Simulation summary

Compound  Space group  Theory  DOS within ~0.4 eV of E_F [states/eV per atom]  Spin polarization near E_F [%]  Largest atomic spin magnetic moment [Bohr magnetons]
Nb5Fe  P4/mmm  DFT (PBEsol)  0.989  6.57  0.992